DFT results

[DFT-r2SCAN] La3Ga4Si2 [C2/m]: interband ε_2 at 3 eV = 16, interband ε_2 at 5 eV = 8.0
[DFT-r2SCAN] tetragonal SnAu₂Sb [P4/mmm]: interband ε_2 at 0.5 eV = 50, interband ε_2 at 0.75 eV = 31, interband ε_2 at 1 eV = 31, interband ε_2 at 1.25 eV = 27, interband ε_2 at 1.5 eV = 25, interband ε_2 at 2 eV = 25
[DFT-r2SCAN] Fe3Co [P4/nmm]: interband ε_2 at 3 eV = 17, interband ε_2 at 5 eV = 5.6
[DFT-r2SCAN] cubic ZnIr₂Ti [Fm3̄m]: interband ε_2 at 0.5 eV = 22, interband ε_2 at 0.75 eV = 20, interband ε_2 at 1 eV = 28, interband ε_2 at 1.25 eV = 35, interband ε_2 at 1.5 eV = 36, interband ε_2 at 2 eV = 32
[DFT-r2SCAN] orthorhombic Zn₉Pt₂Ba₃ [Immm]: interband ε_2 at 3 eV = 9.0, interband ε_2 at 5 eV = 4.6
[DFT-r2SCAN] orthorhombic CuCaAs₂ [Cmcm]: interband ε_2 at 3 eV = 9.4, interband ε_2 at 5 eV = 8.5
[DFT-r2SCAN] tetragonal CeCm₄O₁₀ [I4/mmm]: interband ε_2 at 3 eV = 2.6, interband ε_2 at 5 eV = 3.1
[r²SCAN+rVV10] monoclinic BaSb₂ [P2₁/m]: interband ε_2 at 3 eV = 16, interband ε_2 at 5 eV = 8.1
[DFT-r2SCAN] CaHf3Zr2N6 [C2/m]: interband ε_2 at 3 eV = 2.4, interband ε_2 at 5 eV = 4.6
[DFT-r2SCAN] K2URuO6 [Fm-3m]: interband ε_2 at 0.5 eV = 0.05, interband ε_2 at 0.75 eV = 0.30, interband ε_2 at 1 eV = 0.38, interband ε_2 at 1.25 eV = 2.0, interband ε_2 at 1.5 eV = 9.6, interband ε_2 at 2 eV = 2.0
[DFT-r2SCAN] SrCu3Ge2 [C2/m]: interband ε_2 at 0.5 eV = 57, interband ε_2 at 0.75 eV = 29, interband ε_2 at 1 eV = 21, interband ε_2 at 1.25 eV = 18, interband ε_2 at 1.5 eV = 18, interband ε_2 at 2 eV = 14
[DFT-r2SCAN] monoclinic YbCa₅O₆ [C2/m]: interband ε_2 at 3 eV = 0.56, interband ε_2 at 5 eV = 1.2
[r²SCAN+rVV10] tetragonal Bi₂AuCa [P4/nmm]: interband ε_2 at 0.5 eV = 127, interband ε_2 at 0.75 eV = 66, interband ε_2 at 1 eV = 45, interband ε_2 at 1.25 eV = 26, interband ε_2 at 1.5 eV = 15, interband ε_2 at 2 eV = 16
[DFT-r2SCAN] orthorhombic SnSr₂N₂ [Cmce]: interband ε_2 at 0.5 eV = 7.6, interband ε_2 at 0.75 eV = 1.8, interband ε_2 at 1 eV = 0.75, interband ε_2 at 1.25 eV = 1.3, interband ε_2 at 1.5 eV = 1.6, interband ε_2 at 2 eV = 1.8
[DFT-r2SCAN] orthorhombic Ga₂CuSrSi [Imm2]: interband ε_2 at 0.5 eV = 29, interband ε_2 at 0.75 eV = 28, interband ε_2 at 1 eV = 18, interband ε_2 at 1.25 eV = 15, interband ε_2 at 1.5 eV = 17, interband ε_2 at 2 eV = 17
[r²SCAN+rVV10] monoclinic YCa₂SrSe₄ [P2/m]: interband ε_2 at 3 eV = 0.22, interband ε_2 at 5 eV = 5.4
[r²SCAN+rVV10] trigonal Y₂BaSe₃ [P3̄m1]: interband ε_2 at 3 eV = 0.85, interband ε_2 at 5 eV = 6.1
[DFT-r2SCAN] LaCu2Al2 [I4/mmm]: interband ε_2 at 3 eV = 8.6, interband ε_2 at 5 eV = 8.8
[DFT-r2SCAN] orthorhombic PdLa₄Ge [Pmmn]: interband ε_2 at 0.5 eV = 79, interband ε_2 at 0.75 eV = 52, interband ε_2 at 1 eV = 45, interband ε_2 at 1.25 eV = 36, interband ε_2 at 1.5 eV = 25, interband ε_2 at 2 eV = 20
[DFT-r2SCAN] tetragonal RhMgBa [P4/nmm]: interband ε_2 at 3 eV = 11, interband ε_2 at 5 eV = 2.4
[DFT-r2SCAN] orthorhombic PtNi₃La₄ [Pmm2]: interband ε_2 at 0.5 eV = 44, interband ε_2 at 0.75 eV = 27, interband ε_2 at 1 eV = 20, interband ε_2 at 1.25 eV = 21, interband ε_2 at 1.5 eV = 23, interband ε_2 at 2 eV = 21
[DFT-r2SCAN] hexagonal GaIrV₄C₂ [P6̄m2]: interband ε_2 at 0.5 eV = 41, interband ε_2 at 0.75 eV = 73, interband ε_2 at 1 eV = 35, interband ε_2 at 1.25 eV = 38, interband ε_2 at 1.5 eV = 43, interband ε_2 at 2 eV = 35
[DFT-r2SCAN] tetragonal SnNiMg [P4/nmm]: interband ε_2 at 0.5 eV = 55, interband ε_2 at 0.75 eV = 36, interband ε_2 at 1 eV = 14, interband ε_2 at 1.25 eV = 8.9, interband ε_2 at 1.5 eV = 8.3, interband ε_2 at 2 eV = 7.0
[DFT-r2SCAN] cubic CrWV₂ [Fm3̄m]: interband ε_2 at 3 eV = 24, interband ε_2 at 5 eV = 15
[r²SCAN+rVV10] rhombohedral YLaAs₂ [R3̄m]: interband ε_2 at 3 eV = 9.2, interband ε_2 at 5 eV = 8.9
[DFT-r2SCAN] tetragonal AlGa₂AgCa [I4̄m2]: interband ε_2 at 0.5 eV = 20, interband ε_2 at 0.75 eV = 24, interband ε_2 at 1 eV = 20, interband ε_2 at 1.25 eV = 13, interband ε_2 at 1.5 eV = 12, interband ε_2 at 2 eV = 20
[DFT-r2SCAN] orthorhombic IrScH₃ [Cmcm]: interband ε_2 at 3 eV = 15, interband ε_2 at 5 eV = 9.2
[r²SCAN+U] trigonal Fe₂CuSr₃O₉ [P3̄m1]: interband ε_2 at 3 eV = 6.3, interband ε_2 at 5 eV = 1.7
[DFT-r2SCAN] ZrVP [Pnma]: interband ε_2 at 0.5 eV = 68, interband ε_2 at 0.75 eV = 49, interband ε_2 at 1 eV = 39, interband ε_2 at 1.25 eV = 32, interband ε_2 at 1.5 eV = 26, interband ε_2 at 2 eV = 22
[DFT-r2SCAN] orthorhombic Ga₃Ni₄Y₂ [Cmce]: interband ε_2 at 0.5 eV = 77, interband ε_2 at 0.75 eV = 55, interband ε_2 at 1 eV = 38, interband ε_2 at 1.25 eV = 27, interband ε_2 at 1.5 eV = 23, interband ε_2 at 2 eV = 18
[DFT-r2SCAN] tetragonal SnZr₅Sb₂ [I4/mcm]: interband ε_2 at 0.5 eV = 54, interband ε_2 at 0.75 eV = 38, interband ε_2 at 1 eV = 36, interband ε_2 at 1.25 eV = 25, interband ε_2 at 1.5 eV = 20, interband ε_2 at 2 eV = 14
[DFT-r2SCAN] Hf4MnIr2 [R-3m]: interband ε_2 at 3 eV = 17, interband ε_2 at 5 eV = 10